First-principles data

Compound	Symmetry	System	Theory	Result
PdSe	No. 84	gallium on the palladium site (Ga<sub>Pd</sub>) (site 2 of 3), 1-in-16 replacement	DFT (PBEsol)	average DOS within approximately ±0.4 eV of the Fermi level 0.228 states/eV per atom
Zr2Ta3Ir	P63/mmc	(10-10) surface, 9.5 Å film	r2SCAN meta-GGA	surface formation energy 2.52 J/m2